When tetragonal NaAgIn2Se4 (#82) ((1+1) SL) is calculated with MS2, the calculated energy gap is 1.0 eV.
When MgHg2Se3 (C2) is calculated with DFT (PBEsol), the atomic volume is 24 Å³/atom.